transition-state theory on r2SCAN+rVV10 run on clean (111) facet of Cu, reaction RuCp2 → C10H9Ru* + H* (by C-H scission; RuCp2 = bis(cyclopentadienyl)ruthenium) at a full inhibitor layer of aniline (bound by aniline → C6H6N* + ½ H2; 5.4 per nm²), in-plane cell area 1.48 nm², pressure of the gas 10 Pa (remark: not checked against measurements; a surface atom is drawn up, over an unknown barrier; from a constrained structure, not a true saddle; the final products' energy is unknown; with estimated vibrations) finished: log10(net TOF / s⁻¹) at 150 °C, without competing reactions = -35.0, log10(net TOF / s⁻¹) at 250 °C, without competing reactions = -28.2, log10(net TOF / s⁻¹) at 350 °C, without competing reactions = -23.6
transition-state theory on r2SCAN+rVV10 run on amorphous HfO2 with 6.7×10¹⁴ OH/cm², reaction O-[C3H9Si]* + Hf(MeCp)2Me2 → O-Hf(MeCp)2Me* + [C3H9Si]Me (Hf(MeCp)2Me2 = dimethylbis(methylcyclopentadienyl)hafnium) at a full inhibitor layer of (dimethylamino)trimethylsilane (bound by SiMe3(NMe2) + H* → SiC3H9* + C2H7N; 2.5 per nm²), in-plane cell area 1.19 nm², pressure of the gas 10 Pa (remark: not checked against measurements; from a constrained structure, not a true saddle; one patch of a glass that a learned potential made; the final products' energy is unknown; with estimated vibrations) finished: log10(net TOF / s⁻¹) at 150 °C, without competing reactions = -39.8, log10(net TOF / s⁻¹) at 250 °C, without competing reactions = -32.8, log10(net TOF / s⁻¹) at 350 °C, without competing reactions = -28.1
transition-state theory on r2SCAN+rVV10 run on clean (0001) facet of Ru, reaction Ru(tmm)(CO)3 → C7H5O3Ru* + H* (by C-H scission; Ru(tmm)(CO)3 = tricarbonyl(trimethylenemethane)ruthenium) at a full inhibitor layer of pivalic acid (bound by tBuCOOH → C5H9O2* + ½ H2; 3.8 per nm²), less one molecule per cell,, in-plane cell area 1.57 nm², pressure of the gas 10 Pa (remark: not checked against measurements; assumes that the H is carried off; from a constrained structure, not a true saddle; the inhibitors move aside, over an unknown barrier; the top may be a constrained point on the way into the layer; with estimated vibrations) finished: log10(net TOF / s⁻¹) at 150 °C, without competing reactions = -1.4, log10(net TOF / s⁻¹) at 250 °C, without competing reactions = -1.5, log10(net TOF / s⁻¹) at 350 °C, without competing reactions = -1.5
transition-state theory on optB88-vdW//r2SCAN+rVV10 run on amorphous SiO2 with 4.1×10¹⁴ OH/cm², reaction Ru(tmm)(CO)3 → Ru(tmm)(CO)2* + CO (Ru(tmm)(CO)3 = tricarbonyl(trimethylenemethane)ruthenium) at a full inhibitor layer of benzotriazole (bound by benzotriazole + OH* → C6H4N3* + H2O; 2.1 per nm²), in-plane cell area 1.45 nm², pressure of the gas 10 Pa (remark: not checked against measurements; an unconfirmed saddle; one patch of a glass that a learned potential made; the slab has a lower form; with estimated vibrations) finished: log10(net TOF / s⁻¹) at 150 °C, without competing reactions = -16.5, log10(net TOF / s⁻¹) at 250 °C, without competing reactions = -13.7, log10(net TOF / s⁻¹) at 350 °C, without competing reactions = -11.7
transition-state theory on rev-vdW-DF2//r2SCAN+rVV10 run on bare Mo(110), reaction GaCl3 → GaCl2* + Cl* at a full inhibitor layer of (dimethylamino)trimethylsilane (bound by SiMe3(NMe2) → SiC5H14N* + ½ H2; 2.0 per nm²), less one molecule per cell,, 1.54 nm² cell, gas at 10 Pa (remark: not checked against measurements; an upper limit; other bonds change too; with estimated vibrations) finished: log10(net TOF / s⁻¹) at 150 °C, without competing reactions = 4.3, log10(net TOF / s⁻¹) at 250 °C, without competing reactions = 4.2, log10(net TOF / s⁻¹) at 350 °C, without competing reactions = 4.2
transition-state theory on HSE06-D3(BJ)//r2SCAN+rVV10 run on amorphous Al2O3 with 7.2×10¹⁴ OH/cm², reaction [CHO2]* + Mo(CO)6 → [CHO2]Mo(CO)5* + CO at a full inhibitor layer of HCOOH (bound by HCOOH + OH* → CHO2* + H2O; 4.5 per nm²), in-plane cell area 1.11 nm², pressure of the gas 10 Pa (remark: not checked against measurements; one patch of a glass that a learned potential made; the slab has a lower form; with estimated vibrations) finished: log10(net TOF / s⁻¹) at 150 °C, without competing reactions = -9.3, log10(net TOF / s⁻¹) at 250 °C, without competing reactions = -7.5, log10(net TOF / s⁻¹) at 350 °C, without competing reactions = -6.3
transition-state theory on rev-vdW-DF2//r2SCAN+rVV10 run on (0001) surface of wurtzite CoO bearing 5.7 bridging OH groups per square nanometre, representing cobalt native oxide, reaction Ru(tmm)(CO)3 → Ru(tmm)(CO)2* + CO (Ru(tmm)(CO)3 = tricarbonyl(trimethylenemethane)ruthenium) at a full inhibitor layer of acetic acid (bound by AcOH + OH* → C2H3O2* + H2O; 5.7 per nm²), less one molecule per cell,, in-plane cell area 1.40 nm², pressure of the gas 10 Pa (remark: not checked against measurements; this method nearly closes the oxide's gap; with estimated vibrations) finished: log10(net TOF / s⁻¹) at 150 °C, without competing reactions = -21.1, log10(net TOF / s⁻¹) at 250 °C, without competing reactions = -17.2, log10(net TOF / s⁻¹) at 350 °C, without competing reactions = -14.5
transition-state theory on r2SCAN+rVV10 run on amorphous WO3 with 4.1 OH per nm² (a model of tungsten's native oxide), reaction RuCpEt(CO)2 → Ru(C5H5)(CO)2* + Et* (RuCpEt(CO)2 = dicarbonyl(cyclopentadienyl)(ethyl)ruthenium), 1.46 nm² cell, gas at 10 Pa (remark: this method missed its lab check on sticking probabilities; from a constrained structure, not a true saddle; one patch of a glass that a learned potential made; the product can fall back, so it assumes a further step that takes 1 s; with estimated vibrations) finished: log10(net TOF / s⁻¹) at 150 °C, without competing reactions = -12.8, log10(net TOF / s⁻¹) at 250 °C, without competing reactions = -13.1, log10(net TOF / s⁻¹) at 350 °C, without competing reactions = -13.2, log10(net TOF / s⁻¹) at 450 °C, without competing reactions = -13.3
transition-state theory on HSE06-D3(BJ)//r2SCAN+rVV10 run on amorphous Si3N4, surface groups: 4.3 NH2/nm² + 4.3 NH/nm², reaction [C6H4N3]* + HfCp(NMe2)3 → NMe2* + [C6H4N3]Hf(C5H5)(NMe2)2 (HfCp(NMe2)3 = (cyclopentadienyl)tris(dimethylamido)hafnium) at a full inhibitor layer of benzotriazole (bound by benzotriazole + NH2* → C6H4N3* + NH3; 3.4 per nm²), less one molecule per cell,, in-plane cell area 1.16 nm², pressure of the gas 10 Pa (remark: not checked against measurements; its edge-sharing tetrahedra may be unusually reactive; one patch of a glass that a learned potential made; the slab has a lower form; with estimated vibrations) finished: log10(net TOF / s⁻¹) at 150 °C, without competing reactions = -25.3, log10(net TOF / s⁻¹) at 250 °C, without competing reactions = -21.7, log10(net TOF / s⁻¹) at 350 °C, without competing reactions = -19.2
transition-state theory on optB88-vdW//r2SCAN+rVV10 run on bare TiN(100) surface, reaction [C4H9S]* + Mo(NMe2)4 → NMe2* + [C4H9S]Mo(NMe2)3 (Mo(NMe2)4 = tetrakis(dimethylamido)molybdenum) at a full inhibitor layer of butanethiol (bound by BuSH → C4H9S* + ½ H2; 5.6 per nm²), in-plane cell area 1.78 nm², pressure of the gas 10 Pa (remark: not checked against measurements; from a constrained structure, not a true saddle; its electronic state is in doubt; the final products' energy is unknown; the reference layer relaxed to a lower form; with estimated vibrations) finished: log10(net TOF / s⁻¹) at 150 °C, without competing reactions = -86.8, log10(net TOF / s⁻¹) at 250 °C, without competing reactions = -71.5, log10(net TOF / s⁻¹) at 350 °C, without competing reactions = -61.1
transition-state theory on optB88-vdW//r2SCAN+rVV10 run on bare Co(0001), reaction C6H17N2Si* + H2 → SiMe2(NMe2)2 + H* at a full inhibitor layer of bis(dimethylamino)dimethylsilane (bound by SiMe2(NMe2)2 → SiC6H17N2* + ½ H2; 0.7 per nm²), 1.47 nm² cell, gas at 10 Pa (remark: r2SCAN+rVV10 missed its lab check on layers' densities and losses; a higher saddle may lie on the way; includes a rearrangement of the surface) finished: log10(net TOF / s⁻¹) at 150 °C, without competing reactions = 1.2, log10(net TOF / s⁻¹) at 250 °C, without competing reactions = 2.0, log10(net TOF / s⁻¹) at 350 °C, without competing reactions = 2.6, log10(net TOF / s⁻¹) at 450 °C, without competing reactions = 3.0
transition-state theory on rev-vdW-DF2//r2SCAN+rVV10 run on amorphous TiO2 with 4.1 OH per nm², carrying the product of O-H* + MoO2Cl2 → O-MoO2Cl* + HCl, reaction MoO2Cl* + H2 → MoHOCl(OH)*, 1.46 nm² cell, gas at 10 Pa (remark: not checked against measurements; one patch of a glass that a learned potential made; the precursor's own reaction is doubtful; the product can fall back, so it assumes a further step that takes 1 s; with estimated vibrations) finished: log10(net TOF / s⁻¹) at 150 °C, without competing reactions = -16.4, log10(net TOF / s⁻¹) at 250 °C, without competing reactions = -14.9, log10(net TOF / s⁻¹) at 350 °C, without competing reactions = -14.4, log10(net TOF / s⁻¹) at 450 °C, without competing reactions = -14.1
transition-state theory on rev-vdW-DF2//r2SCAN+rVV10 run on clean (110) facet of W, reaction [C3H8N]* + Hf(NMe2)4 → NMe2* + [C3H8N]Hf(NMe2)3* (Hf(NMe2)4 = tetrakis(dimethylamido)hafnium) at a full inhibitor layer of trimethylamine (bound by NMe3 → C3H8N* + ½ H2; 3.4 per nm²), less one molecule per cell,, in-plane cell area 1.48 nm², pressure of the gas 10 Pa (remark: not checked against measurements; an unconfirmed saddle; the product can fall back, so it assumes a further step that takes 1 s; with estimated vibrations) finished: log10(net TOF / s⁻¹) at 150 °C, without competing reactions = -22.0, log10(net TOF / s⁻¹) at 250 °C, without competing reactions = -21.5, log10(net TOF / s⁻¹) at 350 °C, without competing reactions = -21.2
transition-state theory on optB88-vdW//r2SCAN+rVV10 run on hydroxylated m-ZrO2(-111) with 4.5 bridging OH/nm², reaction [C4H9S]* + Hf(NMe2)4 → NMe2* + [C4H9S]Hf(NMe2)3 (Hf(NMe2)4 = tetrakis(dimethylamido)hafnium) at a full inhibitor layer of butanethiol (bound by BuSH + OH* → C4H9S* + H2O; 3.0 per nm²), less one molecule per cell,, in-plane cell area 1.33 nm², pressure of the gas 10 Pa (remark: not checked against measurements; no saddle was found; the adsorbed product is only the whole precursor, with a bridging ligand; the products lie above the transition state; with estimated vibrations) finished: log10(net TOF / s⁻¹) at 150 °C, without competing reactions = -6.3, log10(net TOF / s⁻¹) at 250 °C, without competing reactions = -4.5, log10(net TOF / s⁻¹) at 350 °C, without competing reactions = -3.2
transition-state theory on r2SCAN+rVV10 run on bare WC(0001), ending in W, reaction aniline → C6H6N* + H* (by C-H scission), in-plane cell area 0.88 nm², pressure of the gas 10 Pa (remark: this method missed its lab check on sticking probabilities; assumes that the H is carried off; with estimated vibrations) finished: log10(net TOF / s⁻¹) at 150 °C, without competing reactions = 0.6, log10(net TOF / s⁻¹) at 250 °C, without competing reactions = 3.0, log10(net TOF / s⁻¹) at 350 °C, without competing reactions = 4.2, log10(net TOF / s⁻¹) at 450 °C, without competing reactions = 4.3
transition-state theory on r2SCAN+rVV10 run on amorphous Ta2O5 with 4.7×10¹⁴ OH/cm², reaction O-H* + Ru(tmm)(CO)3 → O-Ru(CO)3(tmm·H)* (Ru(tmm)(CO)3 = tricarbonyl(trimethylenemethane)ruthenium), in-plane cell area 1.27 nm², pressure of the gas 10 Pa (remark: this method missed its lab check on sticking probabilities; a lower path may exist; one patch of a glass that a learned potential made; the product can fall back, so it assumes a further step that takes 1 s; the slab has a lower form) finished: log10(net TOF / s⁻¹) at 150 °C, without competing reactions = -4.5, log10(net TOF / s⁻¹) at 250 °C, without competing reactions = -6.3, log10(net TOF / s⁻¹) at 350 °C, without competing reactions = -7.6, log10(net TOF / s⁻¹) at 450 °C, without competing reactions = -8.5
transition-state theory on r2SCAN+rVV10 run on Cu2O(100) surface bearing 5.6 bridging OH groups per nm², representing the native oxide of copper, reaction O-H* + Ru(EtCp)(NC4H4) → O-Ru(EtCp)* + pyrrole (Ru(EtCp)(NC4H4) = (ethylcyclopentadienyl)(pyrrolyl)ruthenium), in-plane cell area 1.43 nm², pressure of the gas 10 Pa (remark: this method missed its lab check on sticking probabilities; a higher saddle may lie on the way) finished: log10(net TOF / s⁻¹) at 150 °C, without competing reactions = -2.9, log10(net TOF / s⁻¹) at 250 °C, without competing reactions = -2.6, log10(net TOF / s⁻¹) at 350 °C, without competing reactions = -2.4, log10(net TOF / s⁻¹) at 450 °C, without competing reactions = -2.2
transition-state theory on rev-vdW-DF2//r2SCAN+rVV10 run on bare (001) face of TiSi2 in the C54 structure (Strukturbericht notation), reaction [C4H10O3P]* + Ru(tmm)(CO)3 → [C4H10O3P]Ru(tmm)(CO)2* + CO (Ru(tmm)(CO)3 = tricarbonyl(trimethylenemethane)ruthenium) at a full inhibitor layer of butylphosphonic acid (bound by BuPO3H2 → PC4H10O3* + H*; 3.8 per nm²), less one molecule per cell,, in-plane cell area 1.57 nm², pressure of the gas 10 Pa (remark: not checked against measurements; an unconfirmed saddle; the slab has a lower form; with estimated vibrations) finished: log10(net TOF / s⁻¹) at 150 °C, without competing reactions = -17.6, log10(net TOF / s⁻¹) at 250 °C, without competing reactions = -14.7, log10(net TOF / s⁻¹) at 350 °C, without competing reactions = -12.7